B3LYP-D4/C-PCM with no outer waters predicts that [Ge(C2H4NO2)2(OH)4]²⁻ in aqueous solution (octahedral, singlet, ligand bound by 2 amine N; ligand, in any protonation state: glycinate) has a minimum Ge–N(amine) bond distance of 2.072 Å, a longest bond length from Ge to the ligand's amine N of 2.148 Å, a d_min(Ge–OH) of 1.872 Å and a longest Ge–OH bond length of 1.896 Å.